First-principles data

Crystal	Space group	Case	Theory	Remark	Surface energy γ [J m-2]
BaMgAuAg	R3m	(11-20) surface, 7.1 Å film	hybrid DFT (HSE06)	doubtful: it includes the strain energy of another functional's geometry	0.61
Ga4P3Sb	I-42m	(100) surface, 8.4 Å film	optPBE-vdW	doubtful: it includes the strain energy of another functional's geometry	1.01
Ir2Rh7 (11-20)	P-31m	4.6 Å thick film	PET-OMat-S (machine-learned potential)	-	2.41
WCo2Al (110)	P4/mmm	7.6 Å thick film	EAM (force field)	-	1.95